At the r2SCAN+rVV10 level, trimethyl(pyrrolidino)silane adsorbed on Si(100)-(2×1), with one OH and one H on each dimer, and every OH on the same side of the row (coverage 0.85 per nm², intact) shows a Bader net charge on the adsorbed molecule or its fragments of 0.09 e and a shift in the local vacuum level above the surface upon adsorption of -0.56 eV.